{"compound": "4H-SiC", "space_group": "P63mc", "system": "interstitial H next to interstitial N, 4H polytype, charge 0, on the C site with 4 Si at 1.88 to 1.90 Å, atom: Si with 1 N at 1.69 Å and 3 C at 1.84 to 1.90 Å, 1.7 Å from the defect", "method": "DFT-r2SCAN", "net Bader charge on Si in the ground state [e]": 2.83, "Bader charge difference Δq of Si (defective minus pristine crystal) [e]": 0.10}
{"compound": "Si(100)-(2×1), with one H on each dimer atom", "system": "surface Si atom (bonded to 2 H and 2 Si; 0.1 Å above the adsorbate-free surface's top heavy atom) beside reacted AlHMe2 (inserted into a surface Si-Si bond), coverage 0.85 per nm²", "method": "r²SCAN on r²SCAN+rVV10 geometries", "remark": "other products may be lower", "net Bader charge of the silicon atom in the ground state [e]": 1.00, "atoms-in-molecules (AIM) charge on Si with the core vacancy present and its charge counted [e]": 0.02}
{"compound": "pristine NiSi(010) in the Pnma setting with b as the smallest lattice parameter", "system": "surface Si atom (bonded to 4 Ni and Si, and to Al of the adsorbate; 0.2 Å above the adsorbate-free surface's top heavy atom) beside reacted AlMe2(OiPr) (split into C4H10AlO (on Ni and Si) and CH3 (on Si)), adsorbed at a surface density of 0.44 × 10¹⁴ per cm²", "method": "r²SCAN on r²SCAN+rVV10 geometries", "remark": "the thin slab distorts; the surface is metastable, as it has a lower form; other products may be lower", "net Bader charge of the silicon atom in the ground state [e]": -0.25, "atoms-in-molecules (AIM) charge on Si with the core vacancy present and its charge counted [e]": -0.86}
{"compound": "CH3-terminated amorphous SiO2 (4.1 Si-CH3 nm⁻²)", "system": "surface Si atom (bonded to 3 O, and to Cl of the adsorbate; 1.2 Å below the adsorbate-free surface's top heavy atom) beside reacted Cl2 (split into CH3Cl (with CH3 from the slab, with no bond to the surface) and Cl (on Si)), adsorbed at a surface density of 0.69 × 10¹⁴ per cm²", "method": "r²SCAN on r²SCAN+rVV10 geometries", "remark": "one small patch, and a learned potential made the glass; other products may be lower", "net Bader charge of the silicon atom in the ground state [e]": 3.16, "atoms-in-molecules (AIM) charge on Si with the core vacancy present and its charge counted [e]": 3.22}
{"compound": "bare TiSi2 (001) substrate (C54 phase)", "system": "surface Si atom (bonded to 3 Si and 4 Ti, and to C of the adsorbate; 0.1 Å above the adsorbate-free surface's top heavy atom) beside intact adsorbed hexafluoroacetylacetone (enol), adsorbed at a surface density of 0.64 × 10¹⁴ per cm²", "method": "r²SCAN on r²SCAN+rVV10 geometries", "remark": "the thin slab distorts; the surface is metastable, as it has a lower form", "net Bader charge of the silicon atom in the ground state [e]": 0.07, "atoms-in-molecules (AIM) charge on Si with the core vacancy present and its charge counted [e]": -0.60}
{"compound": "amorphous Si2N2O with 1.7 NH2, 3.4 OH and 3.4 NH per nm²", "system": "surface Si atom (bonded to O and 3 N; 2.1 Å below the surface's top heavy atom)", "method": "r²SCAN on r²SCAN+rVV10 geometries", "remark": "one small patch, and a learned potential made the glass; the surface is metastable, as it has a lower form", "net Bader charge of the silicon atom in the ground state [e]": 3.12, "atoms-in-molecules (AIM) charge on Si with the core vacancy present and its charge counted [e]": 3.12}
{"compound": "(-111)-oriented monoclinic HfO2 after surface hydroxylation (2.3 × 10¹⁴ terminal and 2.3 × 10¹⁴ bridging OH groups/cm²)", "system": "Si atom (bonded to N and 3 C) of intact adsorbed SiMe3(NMe2), adsorbed at a surface density of 0.76 × 10¹⁴ per cm²", "method": "r²SCAN on r²SCAN+rVV10 geometries", "net Bader charge of the silicon atom in the ground state [e]": 2.83, "atoms-in-molecules (AIM) charge on Si with the core vacancy present and its charge counted [e]": 2.00, "adsorbate Bader electron gain in the core-hole state (overstates charge transfer)": 0.11}
{"compound": "clean AlN(10-10)", "system": "Si atom (bonded to 3 C and Cl) of intact adsorbed SiMe3Cl, adsorbed at a surface density of 1.08 × 10¹⁴ per cm²", "method": "r²SCAN on r²SCAN+rVV10 geometries", "remark": "at best metastable, as a reacted form is lower", "net Bader charge of the silicon atom in the ground state [e]": 2.79, "atoms-in-molecules (AIM) charge on Si with the core vacancy present and its charge counted [e]": 1.81, "adsorbate Bader electron gain in the core-hole state (overstates charge transfer)": 0.17}
{"compound": "zinc-blende Si0.5Ge0.5", "system": "interstitial Si, ordered alloy, charge state 0", "method": "DFT-r2SCAN", "remark": "leaves out electrons in basins with no nucleus", "Bader charge of one Si atom 1.3 Å from the defect center [e]": 0.04, "Bader charge of one Ge atom 1.4 Å from the defect center [e]": -0.06, "Bader charge of one Si atom 1.7 Å from the defect center [e]": -0.16, "Bader charge of one Ge atom 2.8 Å from the defect center [e]": -0.37, "average Bader charge of 2 Ge atoms 3.1 Å from the defect center [e]": -0.39, "Bader charge of one Si atom 3.1 Å from the defect center [e]": 0.35}
{"compound": "Si on Ta's site in amorphous Ta2N", "system": "mean over sites", "method": "DFT-r2SCAN", "remark": "a learned potential made the glass", "q_Bader(Si) [e]": 0.79, "Bader volume of Si [Å^3]": 11.9, "local magnetic moment of Si [Bohr magnetons]": 0.0, "d_NN of Si [angstrom]": 1.83}
{"compound": "Ru(0001), with a quarter layer of O in hcp hollows (2×2)", "system": "Si atom (bonded to N and 3 C; one of 2 alike) of intact adsorbed SiMe3(NHSiMe3), coverage 0.99 per nm²", "method": "r²SCAN on r²SCAN+rVV10 geometries", "remark": "the hole is probably overscreened in this small cell", "atoms-in-molecules (AIM) charge on Si with the core vacancy present and its charge counted [e]": 2.14, "adsorbate Bader electron gain in the core-hole state (overstates charge transfer)": 0.33}
{"compound": "bixbyite In2O3", "space_group": "Ia-3", "system": "F on O's site next to Si on In's site, charge +2, on the In site with 6 O at 2.13 to 2.23 Å, atom: Si with 4 O at 1.67 to 1.70 Å, part of the defect", "method": "DFT-r2SCAN", "net Bader charge on Si in the ground state [e]": 3.16}
{"compound": "pristine CoSi2(111) terminated by a complete Si–Co–Si triple layer", "system": "surface Si atom (bonded to 3 Co and 3 Si, and to Cl and Ta of the adsorbate; level with the adsorbate-free surface's top heavy atom; one of 2 alike) beside intact adsorbed TaCl5, adsorbed at a surface density of 0.91 × 10¹⁴ per cm²", "method": "r²SCAN on r²SCAN+rVV10 geometries", "remark": "at best metastable, as a reacted form is lower", "net Bader charge of the silicon atom in the ground state [e]": 0.89, "atoms-in-molecules (AIM) charge on Si with the core vacancy present and its charge counted [e]": -0.06}
{"compound": "clean Ir(111) surface", "system": "Si atom (in Cl3Si; bonded to 3 Cl, and to Ir of the surface) of reacted Si2Cl6 (split into Cl2Si (on Ir), Cl3Si (on Ir) and Cl (on Ir)), adsorbed at a surface density of 0.98 × 10¹⁴ per cm²", "method": "r²SCAN on r²SCAN+rVV10 geometries", "remark": "other products may be lower", "net Bader charge of the silicon atom in the ground state [e]": 2.44, "atoms-in-molecules (AIM) charge on Si with the core vacancy present and its charge counted [e]": 1.49, "adsorbate Bader electron gain in the core-hole state (overstates charge transfer)": 1.30}
{"compound": "β-N4Si3", "system": "substitutional C impurity at the Si site adjacent to O at an interstitial site, in the q = -2 charge state", "method": "DFT-r2SCAN", "Bader charge of one Si atom 3.0 Å from the defect center [e]": 3.07, "Bader charge of one N atom 3.1 Å from the defect center [e]": -2.21, "Bader charge of one Si atom 3.2 Å from the defect center [e]": 3.08, "Bader charge of one N atom 3.3 Å from the defect center [e]": -2.31, "average Bader charge of 2 Si atoms 3.6 Å from the defect center [e]": 3.08, "Bader charge of one N atom 3.8 Å from the defect center [e]": -2.30}
{"compound": "amorphous SiO2 between TiN(001) electrodes with 1.7 more O per nm²", "system": "Si atom (bonded to 4 O at 1.60 to 1.68 Å; 3.3 Å into the amorphous SiO2 from the electrode's outer plane) in a stack", "method": "DFT-r2SCAN", "remark": "one small model of the interface", "ground-state net Bader charge on the silicon atom [e]": 3.34, "number of screening electrons drawn onto the core-hole atom in states within roughly 1 eV of the Fermi energy": 0.01}
{"compound": "hexagonal La2O3", "space_group": "P-3m1, trigonal", "system": "substitutional Si impurity at the La site adjacent to a La monovacancy, charge -2, atom: Si with 4 O at 1.64 to 1.67 Å, part of the defect", "method": "DFT-r2SCAN", "net Bader charge on Si in the ground state [e]": 3.15}
{"compound": "bare m-ZrO2(-111) surface", "system": "Si atom (in C3H9Si; bonded to 3 C, and to O of the surface) of the adsorbed product of the step SiMe3(NMe2) → SiMe3* + NMe2*, adsorbed at a surface density of 0.75 × 10¹⁴ per cm²", "method": "r²SCAN on r²SCAN+rVV10 geometries", "remark": "the product may have lower forms", "net Bader charge of the silicon atom in the ground state [e]": 2.90, "atoms-in-molecules (AIM) charge on Si with the core vacancy present and its charge counted [e]": 2.23, "adsorbate Bader electron gain in the core-hole state (overstates charge transfer)": 0.25}
{"compound": "clean Rh(111) surface", "system": "Si atom (bonded to O and 3 C) of intact adsorbed SiMe3(OMe), adsorbed at a surface density of 1.01 × 10¹⁴ per cm²", "method": "r²SCAN on r²SCAN+rVV10 geometries", "remark": "the hole is probably overscreened in this small cell", "atoms-in-molecules (AIM) charge on Si with the core vacancy present and its charge counted [e]": 2.19, "adsorbate Bader electron gain in the core-hole state (overstates charge transfer)": 0.35}
{"compound": "clean W(110) surface", "system": "Si atom (in SiH; bonded to H, and to 4 W of the surface) of reacted SiH2Cl2 (split into SiH2 (on W) and 2 × Cl (on W)), adsorbed at a surface density of 0.88 × 10¹⁴ per cm²", "method": "r²SCAN on r²SCAN+rVV10 geometries", "remark": "other products may be lower", "net Bader charge of the silicon atom in the ground state [e]": 0.76, "atoms-in-molecules (AIM) charge on Si with the core vacancy present and its charge counted [e]": -0.10, "adsorbate Bader electron gain in the core-hole state (overstates charge transfer)": 1.54}
{"compound": "amorphous W2C with one W atom replaced by Si", "system": "averaged over the different sites", "method": "DFT-r2SCAN", "remark": "a learned potential made the glass", "q_Bader(Si) [e]": 0.53, "Bader volume of Si [Å^3]": 11.6, "local magnetic moment of Si [Bohr magnetons]": 0.0, "d_NN of Si [angstrom]": 2.11}
{"compound": "TiN", "space_group": "Fm-3m", "system": "Si on N's site at the top of the slip by 1/2[1-10] on (110)", "method": "DFT-r2SCAN", "Bader charge of Si at the site nearest the fault plane [e]": -0.56, "d_min(Si–X) at the site nearest the fault plane, X = any neighboring atom [angstrom]": 1.87, "Bader charge of Si far from the fault [e]": -1.20, "nearest-neighbor distance of Si far from the fault [angstrom]": 2.258, "V_rel (far from the fault) [Å^3]": 12.6}
{"compound": "bare, unpassivated amorphous InGaZnO4", "system": "Si atom (bonded to N and 3 C) of intact adsorbed SiMe3(NMe2), adsorbed at a surface density of 0.86 × 10¹⁴ per cm²", "method": "r²SCAN on r²SCAN+rVV10 geometries", "remark": "one small patch, and a learned potential made the glass", "net Bader charge of the silicon atom in the ground state [e]": 2.84, "atoms-in-molecules (AIM) charge on Si with the core vacancy present and its charge counted [e]": 2.00, "adsorbate Bader electron gain in the core-hole state (overstates charge transfer)": 0.12}
{"compound": "GaN", "space_group": "P63mc, hexagonal", "system": "Si substituting for Ga at the I1 intrinsic stacking fault on (0001), in the q = +1 charge state", "method": "DFT-r2SCAN", "Bader charge of Si at the site nearest the fault plane [e]": 3.14, "d_min(Si–X) at the site nearest the fault plane, X = any neighboring atom [angstrom]": 1.783, "Bader charge of Si far from the fault [e]": 3.14, "nearest-neighbor distance of Si far from the fault [angstrom]": 1.783}